First-principles data

r²SCAN predicts that DyCr4Al8 [I4/mmm] has a phonon free energy Fph(50 K) of 44 meV/atom, a phonon free energy Fph(100 K) of 42 meV/atom, a phonon free energy Fph(200 K) of 30 meV/atom, a phonon free energy Fph(298 K) of 9 meV/atom, a phonon free energy Fph(600 K) of -97 meV/atom and a phonon free energy Fph(1000 K) of -297 meV/atom.

r²SCAN gives the barium copper oxide Ba2CuO4 [No. 139] a phonon free energy Fph(50 K) of 46 meV/atom, a phonon free energy Fph(100 K) of 43 meV/atom, a phonon free energy Fph(200 K) of 30 meV/atom, a phonon free energy Fph(298 K) of 8 meV/atom, a phonon free energy Fph(600 K) of -101 meV/atom and a phonon free energy Fph(1000 K) of -303 meV/atom.

r²SCAN predicts that the bismuth copper zirconium sulfide BiCuZrS4 [No. 74] has a phonon free energy Fph(50 K) of 33 meV/atom, a phonon free energy Fph(100 K) of 29 meV/atom, a phonon free energy Fph(200 K) of 9 meV/atom, a phonon free energy Fph(298 K) of -20 meV/atom, a phonon free energy Fph(600 K) of -154 meV/atom and a phonon free energy Fph(1000 K) of -390 meV/atom.

r²SCAN+rVV10 gives CuInSiSe4 [No. 82] a phonon free energy Fph(50 K) of 31 meV/atom, a phonon free energy Fph(100 K) of 26 meV/atom, a phonon free energy Fph(200 K) of 5 meV/atom, a phonon free energy Fph(298 K) of -28 meV/atom, a phonon free energy Fph(600 K) of -169 meV/atom and a phonon free energy Fph(1000 K) of -415 meV/atom.

r²SCAN gives trimagnesium dinitride [No. 194] a phonon free energy Fph(50 K) of 71 meV/atom, a phonon free energy Fph(100 K) of 70 meV/atom, a phonon free energy Fph(200 K) of 64 meV/atom, a phonon free energy Fph(298 K) of 51 meV/atom, a phonon free energy Fph(600 K) of -24 meV/atom and a phonon free energy Fph(1000 K) of -179 meV/atom.

r²SCAN predicts that Cs2Pt3O8 [C2/m] has a phonon free energy Fph(50 K) of 62 meV/atom, a phonon free energy Fph(100 K) of 59 meV/atom, a phonon free energy Fph(200 K) of 45 meV/atom, a phonon free energy Fph(298 K) of 25 meV/atom, a phonon free energy Fph(600 K) of -75 meV/atom and a phonon free energy Fph(1000 K) of -264 meV/atom.

r²SCAN gives CdZnSi2P4 [No. 82] a phonon free energy Fph(50 K) of 51 meV/atom, a phonon free energy Fph(100 K) of 48 meV/atom, a phonon free energy Fph(200 K) of 36 meV/atom, a phonon free energy Fph(298 K) of 15 meV/atom, a phonon free energy Fph(600 K) of -90 meV/atom and a phonon free energy Fph(1000 K) of -285 meV/atom.

r²SCAN gives ordered Cd0.25Zn0.75S [No. 215] a phonon free energy Fph(50 K) of 37 meV/atom, a phonon free energy Fph(100 K) of 33 meV/atom, a phonon free energy Fph(200 K) of 16 meV/atom, a phonon free energy Fph(298 K) of -12 meV/atom, a phonon free energy Fph(600 K) of -137 meV/atom and a phonon free energy Fph(1000 K) of -363 meV/atom.

r²SCAN gives olivine magnesium orthogermanate a phonon free energy Fph(50 K) of 76 meV/atom, a phonon free energy Fph(100 K) of 75 meV/atom, a phonon free energy Fph(200 K) of 69 meV/atom, a phonon free energy Fph(298 K) of 56 meV/atom, a phonon free energy Fph(600 K) of -17 meV/atom and a phonon free energy Fph(1000 K) of -168 meV/atom.

r²SCAN gives the calcium magnesium zinc fluoride CaMgZnF6 [No. 163] a phonon free energy Fph(50 K) of 51 meV/atom, a phonon free energy Fph(100 K) of 50 meV/atom, a phonon free energy Fph(200 K) of 39 meV/atom, a phonon free energy Fph(298 K) of 19 meV/atom, a phonon free energy Fph(600 K) of -80 meV/atom and a phonon free energy Fph(1000 K) of -269 meV/atom.

r²SCAN predicts that YMoN3 [Ama2] has a phonon free energy Fph(50 K) of 71 meV/atom, a phonon free energy Fph(100 K) of 70 meV/atom, a phonon free energy Fph(200 K) of 61 meV/atom, a phonon free energy Fph(298 K) of 44 meV/atom, a phonon free energy Fph(600 K) of -41 meV/atom and a phonon free energy Fph(1000 K) of -209 meV/atom.

r²SCAN gives AgVAsO6 [No. 15] a phonon free energy Fph(50 K) of 73 meV/atom, a phonon free energy Fph(100 K) of 72 meV/atom, a phonon free energy Fph(200 K) of 64 meV/atom, a phonon free energy Fph(298 K) of 49 meV/atom, a phonon free energy Fph(600 K) of -32 meV/atom and a phonon free energy Fph(1000 K) of -192 meV/atom.

r²SCAN+rVV10 predicts that the cesium platinum oxide Cs2PtO2 [No. 139] has a phonon free energy Fph(50 K) of 33 meV/atom, a phonon free energy Fph(100 K) of 25 meV/atom, a phonon free energy Fph(200 K) of -3 meV/atom, a phonon free energy Fph(298 K) of -42 meV/atom, a phonon free energy Fph(600 K) of -201 meV/atom and a phonon free energy Fph(1000 K) of -471 meV/atom.

r²SCAN+rVV10 predicts that strontium thioindate [No. 66] has a phonon free energy Fph(50 K) of 33 meV/atom, a phonon free energy Fph(100 K) of 29 meV/atom, a phonon free energy Fph(200 K) of 9 meV/atom, a phonon free energy Fph(298 K) of -21 meV/atom, a phonon free energy Fph(600 K) of -155 meV/atom and a phonon free energy Fph(1000 K) of -392 meV/atom.

r²SCAN predicts that the lithium tantalum oxide Li8TaO6 [No. 2] has a phonon free energy Fph(50 K) of 76 meV/atom, a phonon free energy Fph(100 K) of 75 meV/atom, a phonon free energy Fph(200 K) of 70 meV/atom, a phonon free energy Fph(298 K) of 58 meV/atom, a phonon free energy Fph(600 K) of -13 meV/atom and a phonon free energy Fph(1000 K) of -162 meV/atom.

r²SCAN predicts that SrGe2O5 [No. 2] has a phonon free energy Fph(50 K) of 72 meV/atom, a phonon free energy Fph(100 K) of 70 meV/atom, a phonon free energy Fph(200 K) of 62 meV/atom, a phonon free energy Fph(298 K) of 47 meV/atom, a phonon free energy Fph(600 K) of -34 meV/atom and a phonon free energy Fph(1000 K) of -197 meV/atom.

r²SCAN predicts that layered antiperovskite Li7O2Br3 [No. 139] has a phonon free energy Fph(50 K) of 51 meV/atom, a phonon free energy Fph(100 K) of 48 meV/atom, a phonon free energy Fph(200 K) of 36 meV/atom, a phonon free energy Fph(298 K) of 14 meV/atom, a phonon free energy Fph(600 K) of -90 meV/atom and a phonon free energy Fph(1000 K) of -286 meV/atom.

r²SCAN predicts that the lithium barium iridium oxide LiBa3IrO6 [No. 15] has a phonon free energy Fph(50 K) of 50 meV/atom, a phonon free energy Fph(100 K) of 47 meV/atom, a phonon free energy Fph(200 K) of 34 meV/atom, a phonon free energy Fph(298 K) of 11 meV/atom, a phonon free energy Fph(600 K) of -97 meV/atom and a phonon free energy Fph(1000 K) of -298 meV/atom.

r²SCAN gives Sc4GeTe3 [No. 65] a phonon free energy Fph(50 K) of 27 meV/atom, a phonon free energy Fph(100 K) of 23 meV/atom, a phonon free energy Fph(200 K) of 1 meV/atom, a phonon free energy Fph(298 K) of -31 meV/atom, a phonon free energy Fph(600 K) of -174 meV/atom and a phonon free energy Fph(1000 K) of -423 meV/atom.

r²SCAN gives junitoite (CaZn2Si2O7·H2O) a phonon free energy Fph(50 K) of 111 meV/atom, a phonon free energy Fph(100 K) of 110 meV/atom, a phonon free energy Fph(200 K) of 103 meV/atom, a phonon free energy Fph(298 K) of 89 meV/atom, a phonon free energy Fph(600 K) of 16 meV/atom and a phonon free energy Fph(1000 K) of -131 meV/atom.

r²SCAN gives the manganese aluminum chromium sulfide Mn2AlCr3S8 [No. 166] a phonon free energy Fph(50 K) of 46 meV/atom, a phonon free energy Fph(100 K) of 44 meV/atom, a phonon free energy Fph(200 K) of 33 meV/atom, a phonon free energy Fph(298 K) of 13 meV/atom, a phonon free energy Fph(600 K) of -91 meV/atom and a phonon free energy Fph(1000 K) of -286 meV/atom.

r²SCAN+U gives NiTe6O13 [No. 148] a phonon free energy Fph(50 K) of 60 meV/atom, a phonon free energy Fph(100 K) of 58 meV/atom, a phonon free energy Fph(200 K) of 46 meV/atom, a phonon free energy Fph(298 K) of 27 meV/atom, a phonon free energy Fph(600 K) of -71 meV/atom and a phonon free energy Fph(1000 K) of -256 meV/atom.

r²SCAN predicts that Ag3CrO4F [No. 215] has a phonon free energy Fph(50 K) of 49 meV/atom, a phonon free energy Fph(100 K) of 43 meV/atom, a phonon free energy Fph(200 K) of 21 meV/atom, a phonon free energy Fph(298 K) of -10 meV/atom, a phonon free energy Fph(600 K) of -143 meV/atom and a phonon free energy Fph(1000 K) of -375 meV/atom.

r²SCAN+U predicts that the nickel iridium fluoride NiIrF6 [No. 163] has a phonon free energy Fph(50 K) of 56 meV/atom, a phonon free energy Fph(100 K) of 54 meV/atom, a phonon free energy Fph(200 K) of 43 meV/atom, a phonon free energy Fph(298 K) of 24 meV/atom, a phonon free energy Fph(600 K) of -73 meV/atom and a phonon free energy Fph(1000 K) of -259 meV/atom.

r²SCAN+rVV10 gives the barium zinc arsenide Ba2ZnAs2 [No. 72] a phonon free energy Fph(50 K) of 20 meV/atom, a phonon free energy Fph(100 K) of 13 meV/atom, a phonon free energy Fph(200 K) of -14 meV/atom, a phonon free energy Fph(298 K) of -53 meV/atom, a phonon free energy Fph(600 K) of -218 meV/atom and a phonon free energy Fph(1000 K) of -495 meV/atom.

r²SCAN+U predicts that BiMnO(AsO4) [No. 2] has a phonon free energy Fph(50 K) of 64 meV/atom, a phonon free energy Fph(100 K) of 62 meV/atom, a phonon free energy Fph(200 K) of 50 meV/atom, a phonon free energy Fph(298 K) of 31 meV/atom, a phonon free energy Fph(600 K) of -65 meV/atom and a phonon free energy Fph(1000 K) of -247 meV/atom.

r²SCAN+U predicts that CuNiGaF6 [P-31c] has a phonon free energy Fph(50 K) of 50 meV/atom, a phonon free energy Fph(100 K) of 47 meV/atom, a phonon free energy Fph(200 K) of 34 meV/atom, a phonon free energy Fph(298 K) of 12 meV/atom, a phonon free energy Fph(600 K) of -94 meV/atom and a phonon free energy Fph(1000 K) of -292 meV/atom.

r²SCAN gives the tantalum molybdenum carbide Ta2Mo2C3 [No. 12] a phonon free energy Fph(50 K) of 68 meV/atom, a phonon free energy Fph(100 K) of 66 meV/atom, a phonon free energy Fph(200 K) of 55 meV/atom, a phonon free energy Fph(298 K) of 38 meV/atom, a phonon free energy Fph(600 K) of -53 meV/atom and a phonon free energy Fph(1000 K) of -228 meV/atom.

r²SCAN predicts that KNaGdTaO5 [No. 129] has a phonon free energy Fph(50 K) of 57 meV/atom, a phonon free energy Fph(100 K) of 54 meV/atom, a phonon free energy Fph(200 K) of 41 meV/atom, a phonon free energy Fph(298 K) of 20 meV/atom, a phonon free energy Fph(600 K) of -82 meV/atom and a phonon free energy Fph(1000 K) of -275 meV/atom.

r²SCAN predicts that Ca2TeO5 [No. 15] has a phonon free energy Fph(50 K) of 67 meV/atom, a phonon free energy Fph(100 K) of 66 meV/atom, a phonon free energy Fph(200 K) of 58 meV/atom, a phonon free energy Fph(298 K) of 42 meV/atom, a phonon free energy Fph(600 K) of -41 meV/atom and a phonon free energy Fph(1000 K) of -208 meV/atom.

r²SCAN gives BaSrSiO4 [No. 19] a phonon free energy Fph(50 K) of 67 meV/atom, a phonon free energy Fph(100 K) of 65 meV/atom, a phonon free energy Fph(200 K) of 53 meV/atom, a phonon free energy Fph(298 K) of 33 meV/atom, a phonon free energy Fph(600 K) of -64 meV/atom and a phonon free energy Fph(1000 K) of -247 meV/atom.

r²SCAN+rVV10 predicts that the strontium chromium selenide SrCr4Se8 [No. 166] has a phonon free energy Fph(50 K) of 28 meV/atom, a phonon free energy Fph(100 K) of 24 meV/atom, a phonon free energy Fph(200 K) of 3 meV/atom, a phonon free energy Fph(298 K) of -29 meV/atom, a phonon free energy Fph(600 K) of -171 meV/atom and a phonon free energy Fph(1000 K) of -418 meV/atom.